Calculated properties

Calculations on half-Heusler ScPdSb (F-43m) with r2SCAN yield a magnetization M of 0.00 μB/atom.
With r2SCAN, from the Fermi surface, we obtain for Zr5NiSb3 (P63/mcm) a ⟨ħω_p⟩ of 3.14 eV.
Calculations on Ga11P9Se2S (I212121) with the Wannier-Mott model (on r2SCAN's masses and permittivity) yield an exciton Bohr radius (Wannier-Mott model) of 31.1 Å and an Eb (Wannier-Mott) of 0.027 eV.
Calculations on SnTaSe2 (P-6m2) with r2SCAN+rVV10, for the best-conducting or the mean polarisation (remark: above a zero of ε1 at 1.55 eV that is too damped to count) yield a lowest plasmon excitation energy (polarization-averaged or polarized along the best-conducting direction) of 20.07 eV.
With PET-OMAD, anharmonic (SCPH), on a structure that the potential relaxed and DFT didn't, we obtain for NaCdSb (Pnma) (temperature: 600) a lowest static mode wavenumber in the superlattice at 600 K from SCPH using a machine-learned force field of 23 1/cm, a static frequency of the softest cell-doubling mode at 600 K (SCPH, machine-learned potential) of 23 1/cm, a static frequency of the lowest Γ-point optical phonon at 600 K from SCPH with a machine-learned potential of 37 1/cm, an anharmonicity metric σA (MLFF-based SCPH, T = 600 K) of 0.43, an equilibrium volume at 600 K (SCPH, MLIP) of 27.47 Å3/atom and a vibrational free energy F_vib at T = 600 K (SCPH, ML potential) of -232.4 meV per atom.
With HSE06, on the structure from r2SCAN, we obtain for Sr(SCN)2 (P-4m2) an optical dielectric constant ε∞ calculated with HSE06 of 3.01.
As measured, KNbO3 (Amm2) has a refractive index of 2.3. As measured, KNbO3 (orthorhombic, Amm2) has a size of the birefringence of 0.1323 (single crystal, at 1064 nm). Calculations on rhombohedral KNbO3 with HSE06, on the structure from r2SCAN, of the electrons alone, at long wavelengths yield a refractive index from the HSE06 hybrid functional of 2.127 and a HSE06 birefringence of 0.093.
Calculations on AgHg2AsBr2 (I-42d) with r2SCAN yield a theoretical density of 6.66 g/cm3, an energy relative to competing phases of 20 meV per atom and a cohesive energy of 1.90 eV/atom.
In experiments on Na2B6O10 (phase not stated), the formation enthalpy is -1101.4 kcal/mol (298 K). With r2SCAN+rVV10, we obtain for NaB3O5 (Pnma) a formation energy from the elements of -2.55 eV/atom.
Calculations on post-perovskite NaCoF3 with PBEsol yield a computed band-gap energy of 0.30 eV.
Calculations on SrHgSiS4 (Ama2) with mBJ yield a computed mBJ band gap indirectness (E_dir − Eg) of 0.40 eV.
Calculations on LuPt2Zn3 (P6/mmm) with r2SCAN yield a wavenumber of the softest optical phonon of 63 1/cm, a highest Γ-point phonon frequency without LO–TO splitting of 269 1/cm and a partial-Hessian vibrational wavenumber of Lu (other atoms frozen) of 88 1/cm.
With HSE06, we obtain for Rb2KLuF6 (P21/c) a computed smallest valence-to-conduction band separation at the same k-point of 8.47 eV.
Calculations on orthorhombic CuS (Cmcm) with r2SCAN+rVV10, for the best-conducting or the mean polarisation yield a lowest plasmon excitation energy (polarization-averaged or polarized along the best-conducting direction) of 1.82 eV.
With PBE, from the optical spectrum, we obtain for PtBeSi (Pnma) (wavelength: 633, thickness: 10) a ħω_p (Drude) of 3.22 eV.
Calculations on HoSI (Pmmn) with derived from HSE06 and from r2SCAN's bands with HSE06's correction to the gap (with spin-orbit coupling) (remark: 4f levels left out) yield a computed band gap in the presence of spin-orbit coupling of 3.16 eV.